Simulation summary

Within PET-OMat-S (machine-learned potential), monoclinic FePd [C2/m, No. 12] is found to have a B$_{0}$ of 204 GPa.

Within HSE06@PBE, tetragonal HfO$_{6}$PbSr$_{2}$ [I4/m, No. 87] is found to have a theoretical minimum direct band gap of 4.385 eV.

Within PET-OMat-S (machine-learned potential), triclinic Al$_{2}$GaInSb$_{4}$ [P1, No. 1] (P1 atomic arrangement with 54% mixed pairs) is found to have a mean atomic volume of 31.7 Å^3/atom.

orthorhombic Mn$_{2}$S$_{3}$Zn [Immm, No. 71] (+1.5% uniaxial strain parallel to [001]) was studied in DFT-PBEsol (remark: not the ground state), where its magnetic moment per atom equals 1.44 μB per atom.

Within PBE+U, BaMnF6 [Cmme] is found to have a max. atomic spin moment m$_{s}$ of 3.550 μ_B.

GeSi5C6 [P31m] was studied in GFN1-xTB (tight binding), where its minimum optical phonon frequency ω$_{min}$ at the Γ point (imaginary modes negative) equals 199.2 1/cm.

A sheet of TaTe2 (+1.5% biaxial strain in its plane) was studied in DFT (LDA) (remark: without LO-TO splitting), where its ω$_{max}$(Γ) equals 206 1/cm.

monoclinic Al$_{3}$La$_{3}$N$_{2}$O$_{6}$ [Cm, No. 8] was studied in HSE06@PBE, where its theoretical minimum direct band gap equals 3.804 eV.

trigonal Pt$_{4}$Se$_{5}$Te$_{3}$ [P3m1, No. 156] was studied in PBE+D3(BJ), where its DOS near E$_{F}$ (about ±0.4 eV) equals 0.330 states/eV per atom.

Within MACE-MPA-0 (machine-learned potential), Ge4SeSTe2 [P2/m] is found to have a minimum optical phonon frequency ω$_{min}$ at the Γ point (imaginary modes negative) of -96.93 1/cm.

Within rigid-ion Morse (force field), tetragonal CaCo$_{2}$O$_{4}$Sr [I4/mmm, No. 139] ((110) biaxial strain, ε = +1.5%) (remark: doubtful: it relaxed to a cell whose proportions differ from the given one's by over 8%) is found to have a mean atomic volume of 13.4 Å^3/atom.

rhombohedral AsIn$_{2}$P [R3m, No. 160] was studied in r2SCAN+rVV10, where its theoretical minimum direct band gap equals 0.252 eV.